Calculated properties

We ran DFT-r2SCAN on Cd2 Hg1 Mg1 Te4 [#156] (ordered, space group P3m1, 30% unlike pairs) and found that its energy relative to the P3m1 order with 20% unlike pairs is -0.570 meV/atom.

We ran DFT-HSE06 on C4 Hf2 Si1 Ti1 [#156] (ordered, space group P3m1, 40% unlike pairs) and found that its energy relative to the P3m1 order with 20% unlike pairs is -44.36 meV/atom.

When Hg4 Mg1 S5 [#156] (ordered, space group P3m1, 10% unlike pairs) is calculated with DFT-r2SCAN, the energy relative to the P3m1 order with 20% unlike pairs is -0.985 meV/atom.

When CdMg2ZnS4 [P3m1] (P3m1 order with 40% unlike pairs) is calculated with SevenNet-l3i5 (machine-learned potential), the energy relative to the P3m1 order with 20% unlike pairs is 2.858 meV/atom.

When Ga4NP2As [P3m1] (P3m1 order with 10% unlike pairs) is calculated with PET-OMAD-S (machine-learned potential), the energy relative to the P3m1 order with 20% unlike pairs is -2.768 meV/atom.

We ran RPA@r2SCAN on HfWSi2C4 [P3m1] (P3m1 order with 40% unlike pairs) and found that its energy relative to the P3m1 order with 20% unlike pairs is 85.39 meV/atom.

When C5 Nb2 Si2 Zr1 [#156] (ordered, space group P3m1, 40% unlike pairs) is calculated with BEEF-vdW (remark: doubtful: it includes the strain energy of another functional's geometry), the energy relative to the P3m1 order with 20% unlike pairs is 50.56 meV/atom.

When Al3 As8 Ga3 In2 [#156] (ordered, space group P3m1, 0% unlike pairs) is calculated with HSE12s (remark: doubtful: it includes the strain energy of another functional's geometry), the energy relative to the P3m1 order with 20% unlike pairs is -0.920 meV/atom.

We ran PET-MAD-S 1.6 (machine-learned potential) on C4 Mo1 Si2 Ta1 [#156] (ordered, space group P3m1, 10% unlike pairs) and found that its energy relative to the P3m1 order with 20% unlike pairs is 17.07 meV/atom.

When Br1 H2 I3 Y2 [#187] (ordered, space group P3m1, 15% unlike pairs) is calculated with rev-vdW-DF2, the energy relative to the P3m1 order with 20% unlike pairs is 0.615 meV/atom.

We ran DFT-PBEsol on C4 Si2 Ti1 W1 [#156] (ordered, space group P3m1, 30% unlike pairs) and found that its energy relative to the P3m1 order with 20% unlike pairs is 32.74 meV/atom.